Simulation summary

Crystal, System, Functional, Remark, Result
single gas-phase pair of neutral Ti atoms, "lowest electronic state found, relative to the separate atoms", scalar-relativistic PBE0, not checked against measurements, interaction energy at a separation of 0.5 Å 940.4 eV; interaction energy at a separation of 0.6 Å 535.4 eV; interaction energy at a separation of 0.7 Å 291.3 eV; interaction energy at a separation of 0.8 Å 167.5 eV; interaction energy at a separation of 0.9 Å 104.6 eV; interaction energy at a separation of 1 Å 63.69 eV
isolated Y⁰–Hg⁰ atom pair, "lowest electronic state found, relative to the separate atoms", scalar-relativistic r2SCAN, not checked against measurements, interaction energy at a separation of 1.4 Å 50.26 eV; interaction energy at a separation of 1.5 Å 34.25 eV; interaction energy at a separation of 1.6 Å 23.54 eV; interaction energy at a separation of 1.8 Å 11.23 eV; interaction energy at a separation of 2 Å 5.251 eV; interaction energy at a separation of 2.2 Å 2.292 eV
isolated P⁰–Ge⁰ atom pair, "lowest electronic state found, relative to the separate atoms", scalar-relativistic Hartree-Fock, not checked against measurements, interaction energy at a separation of 1.1 Å 50.74 eV; interaction energy at a separation of 1.2 Å 33.64 eV; interaction energy at a separation of 1.3 Å 21.76 eV; interaction energy at a separation of 1.4 Å 13.52 eV; interaction energy at a separation of 1.5 Å 7.910 eV; interaction energy at a separation of 1.6 Å 4.223 eV
an isolated pair of neutral Si and Sc atoms, "lowest electronic state found, relative to the separate atoms", scalar-relativistic r2SCAN, not checked against measurements, interaction energy at a separation of 0.15 Å 10319.1 eV; interaction energy at a separation of 0.2 Å 5910.4 eV; interaction energy at a separation of 0.25 Å 3736.7 eV; interaction energy at a separation of 0.3 Å 2565.3 eV; interaction energy at a separation of 0.35 Å 1791.9 eV; interaction energy at a separation of 0.4 Å 1259.1 eV
isolated V⁰–Mn⁰ atom pair, "lowest electronic state found, relative to the separate atoms", scalar-relativistic CCSD(T), not checked against measurements, interaction energy at a separation of 0.6 Å 528.5 eV; interaction energy at a separation of 0.7 Å 276.1 eV; interaction energy at a separation of 0.8 Å 151.0 eV; interaction energy at a separation of 0.9 Å 85.16 eV; interaction energy at a separation of 1 Å 47.72 eV; interaction energy at a separation of 1.1 Å 25.38 eV
an isolated pair of neutral Zn and Os atoms, "lowest electronic state found, relative to the separate atoms", scalar-relativistic r2SCAN, not checked against measurements, interaction energy at a separation of 0.35 Å 7954.9 eV; interaction energy at a separation of 0.4 Å 5384.5 eV; interaction energy at a separation of 0.45 Å 3777.5 eV; interaction energy at a separation of 0.5 Å 2715.4 eV; interaction energy at a separation of 0.6 Å 1435.1 eV; interaction energy at a separation of 0.7 Å 779.2 eV
isolated Kr⁰–Sr⁰ atom pair, "lowest electronic state found, relative to the separate atoms", scalar-relativistic CCSD(T), not checked against measurements, interaction energy at a separation of 2.6 Å 1.158 eV; interaction energy at a separation of 2.8 Å 0.683 eV; interaction energy at a separation of 3 Å 0.432 eV; interaction energy at a separation of 3.25 Å 0.261 eV; interaction energy at a separation of 3.5 Å 0.162 eV; interaction energy at a separation of 3.75 Å 0.097 eV
isolated Co⁰–Cd⁰ atom pair, "lowest electronic state found, relative to the separate atoms", scalar-relativistic Hartree-Fock, not checked against measurements, interaction energy at a separation of 0.7 Å 599.1 eV; interaction energy at a separation of 0.8 Å 361.1 eV; interaction energy at a separation of 0.9 Å 229.9 eV; interaction energy at a separation of 1 Å 150.1 eV; interaction energy at a separation of 1.1 Å 100.1 eV; interaction energy at a separation of 1.2 Å 67.45 eV
isolated He⁰–Cd⁰ atom pair, "lowest electronic state found, relative to the separate atoms", scalar-relativistic MP2, not checked against measurements, interaction energy at a separation of 0.7 Å 78.70 eV; interaction energy at a separation of 0.8 Å 50.63 eV; interaction energy at a separation of 0.9 Å 33.10 eV; interaction energy at a separation of 1 Å 21.87 eV; interaction energy at a separation of 1.1 Å 14.64 eV; interaction energy at a separation of 1.2 Å 9.976 eV
isolated As⁰–Pt⁰ atom pair, "lowest electronic state found, relative to the separate atoms", scalar-relativistic LDA, "not checked against measurements; lacks spin-orbit coupling, which matters here", interaction energy at a separation of 1.1 Å 123.0 eV; interaction energy at a separation of 1.2 Å 74.30 eV; interaction energy at a separation of 1.3 Å 43.88 eV; interaction energy at a separation of 1.4 Å 24.75 eV; interaction energy at a separation of 1.5 Å 12.66 eV; interaction energy at a separation of 1.6 Å 5.051 eV
isolated Ru⁰–Os⁰ atom pair, "lowest electronic state found, relative to the separate atoms", scalar-relativistic ωB97M-V, not checked against measurements, interaction energy at a separation of 0.9 Å 391.7 eV; interaction energy at a separation of 1 Å 232.8 eV
isolated Fe⁰–Y⁰ atom pair, "lowest electronic state found, relative to the separate atoms", scalar-relativistic Hartree-Fock, not checked against measurements, interaction energy at a separation of 0.6 Å 931.6 eV; interaction energy at a separation of 0.7 Å 537.6 eV; interaction energy at a separation of 0.8 Å 301.4 eV; interaction energy at a separation of 0.9 Å 175.1 eV; interaction energy at a separation of 1 Å 105.9 eV; interaction energy at a separation of 1.1 Å 66.39 eV